First-principles data

Formula & Symmetry & Theory & L* (CIELAB colour) & CIE 1976 a* coordinate & CIELAB b* & Chroma C* \\
\hline
orthorhombic GaPt3La4 & Pmm2 & r²SCAN & 72 & 1 & 1 & 2 \\
Sr3Zn8 & Immm & r²SCAN & 88 & 1 & 5 & 5 \\
NbNi4 & Imma & r²SCAN & 85 & -2 & 2 & 2 \\
monoclinic Ru2Ca2As2N & C2/m & r²SCAN & 75 & -3 & 6 & 7 \\